r2SCAN+SOC gives a neutral Zn_Ru center in cubic RuPtZnAl (space group F-43m) (32 atoms per supercell) a DOS near EF (about ±0.4 eV) of 0.239 states/eV per atom. GGA-PBEsol gives a neutral V_Ca center (site 2 of 2) in rhombohedral Ca2BiSb (space group R3m) (32 atoms per supercell) a DOS near EF (about ±0.4 eV) of 0.279 states/eV per atom. rVV10 gives a Zn_Al center in tetragonal V2Ir3Al (space group P4/mmm) (1 of 4 replaced) a DOS near EF (about ±0.4 eV) of 0.804 states/eV per atom. GGA-PBEsol predicts that a Pd_Ag center in cubic Zr3Ag (space group Pm-3n) (dopant: Pd, 25%) has a DOS near EF (about ±0.4 eV) of 1.143 states/eV per atom. r2SCAN+rVV10 gives monoclinic ScCr2W3 (space group Cm) a DOS near EF (about ±0.4 eV) of 0.738 states/eV per atom and an energy of mixing ΔE_mix (reference states: ScCr5 and ScW5, both in space group C2/m) of -4.215 meV per atom. GGA-PBEsol predicts that monoclinic ordered Sn0.125Ge0.875 (space group C2/m) has a DOS near EF (about ±0.4 eV) of 0.063 states/eV per atom. r2SCAN-L gives tetragonal Ba2SrAu (space group P4/mmm) a DOS near EF (about ±0.4 eV) of 1.064 states/eV per atom. HSE predicts that monoclinic MoPt4 (space group C2/m) has a DOS near EF (about ±0.4 eV) of 0.660 states/eV per atom. GGA-PBEsol gives a Li_Pd center (13-fold site) in tetragonal Pd3Ge (space group I4/mcm) (1 of 24 replaced) a DOS near EF (about ±0.4 eV) of 0.294 states/eV per atom. r2SCAN+SOC gives a neutral Nb-on-Ag antisite in Nb3Mo3AgAl (space group R3) (32-atom cell) a DOS near EF (about ±0.4 eV) of 0.948 states/eV per atom. r2SCAN+rVV10 gives a Hg_Ag center (site 2 of 2) in tetragonal Ag3CuZn12 (space group P4/mmm) (dopant: Hg, 8.33%) a DOS near EF (about ±0.4 eV) of 0.246 states/eV per atom. GGA-PBEsol predicts that a Fe_Al center in cubic RuCu3Al8 (space group Pm-3m) (1 of 32 replaced) has a DOS near EF (about ±0.4 eV) of 0.413 states/eV per atom, a spin polarisation in the vicinity of the Fermi level of -5.99 %, a total spin moment ms of the cell of 2.374 Bohr magnetons and a maximum local spin moment of 2.471 Bohr magnetons. HISS predicts that a neutral V_Mg center in hexagonal MgTi2C (space group P63/mmc) (32 atoms per supercell) has a DOS near EF (about ±0.4 eV) of 0.453 states/eV per atom. WC predicts that a La_Y center in trigonal Mg3Y3Pt2Al (space group P31m) (1 of 9 replaced) has a DOS near EF (about ±0.4 eV) of 0.683 states/eV per atom. vdW-DF-C09 gives Ir5Co9 (space group P3m1) a DOS near EF (about ±0.4 eV) of 1.272 states/eV per atom, a spin polarisation in the vicinity of the Fermi level of -3.95 % and a maximum local spin moment of 1.620 Bohr magnetons. vdW-DF2 gives Sc8AsPS4 (space group Amm2) a DOS near EF (about ±0.4 eV) of 0.635 states/eV per atom. GGA-PBEsol predicts that monoclinic ordered Ta0.125Nb1.875C (space group Cm) has a DOS near EF (about ±0.4 eV) of 0.477 states/eV per atom. GGA-PBEsol gives a neutral V_Sb center (site 3 of 7) in monoclinic Ti4GeSb7 (space group Pm) (24 atoms per supercell) a DOS near EF (about ±0.4 eV) of 0.559 states/eV per atom. SCAN+rVV10 gives orthorhombic ZrNb2C3 (space group Immm) a DOS near EF (about ±0.4 eV) of 0.302 states/eV per atom. GGA-PBEsol gives a neutral V_Cd center (site 2 of 2) in tetragonal Cd3SnS4 (space group P4/mmm) (32 atoms per supercell) a DOS near EF (about ±0.4 eV) of 0.193 states/eV per atom. GGA-PBEsol gives a neutral V_Ni center in tetragonal MgNi2In (space group P4/mmm) (32 atoms per supercell) a DOS near EF (about ±0.4 eV) of 0.535 states/eV per atom. GGA-PBEsol predicts that Sb substituting for In in AuIn2 (space group Fm-3m) (1 in 16) has a DOS near EF (about ±0.4 eV) of 0.337 states/eV per atom. AM05 gives Au substituting for Co in Heusler MnCo2Si (space group Fm-3m) (1 in 16) a DOS near EF (about ±0.4 eV) of 0.482 states/eV per atom, a spin polarisation in the vicinity of the Fermi level of 11.25 %, a total spin moment ms of the cell of 41.62 Bohr magnetons and a maximum local spin moment of 3.093 Bohr magnetons. HSE gives a neutral N_C center in rhombohedral Zr4CuC2N (space group R-3m) (32 atoms per supercell) (remark: doubtful: the cells may differ in a second way, such as a distortion that only some of them made, so their differences needn't come from the stated change) a DOS near EF (about ±0.4 eV) of 0.367 states/eV per atom. WC predicts that a Ru_Pd center in A15 V3Pd (1 of 8 replaced) has a DOS near EF (about ±0.4 eV) of 1.267 states/eV per atom. N12 gives tetragonal Ca2AuNi3Ge4 (space group P-4m2) a DOS near EF (about ±0.4 eV) of 0.520 states/eV per atom. r2SCAN+D3(BJ)-ATM gives a neutral Se vacancy (site 2 of 2) in Hf2S2SeTe (space group P1) (24-atom cell) a DOS near EF (about ±0.4 eV) of 0.328 states/eV per atom. HSE predicts that a Si_Ga center in tetragonal Sr3Ir4Ga4 (space group I-42m) (1 of 12 replaced) has a DOS near EF (about ±0.4 eV) of 0.441 states/eV per atom. GGA-PBEsol gives a Rh_Ir center in cubic IrPt3 (space group Pm-3m) (1 of 8 replaced) a DOS near EF (about ±0.4 eV) of 1.418 states/eV per atom. r2SCAN+D3(BJ) predicts that a Cl_O center (site 5 of 7) in monoclinic LaTi3O7 (space group P21/m) (1 of 28 replaced) (remark: doubtful: a missing or small moment may come from starting with too little spin, or none) has a DOS near EF (about ±0.4 eV) of 0.381 states/eV per atom. r²SCAN predicts that a neutral V_Ta center in orthorhombic TaW2Mo (space group Imm2) (36 atoms per supercell) has a DOS near EF (about ±0.4 eV) of 0.515 states/eV per atom. optB88-vdW predicts that a neutral Ge-on-Pt antisite (next to 3 Ge, 5 Pt and 2 Si) in Pt6Ge3Si (space group C2/m) (30-atom cell) has a DOS near EF (about ±0.4 eV) of 0.348 states/eV per atom.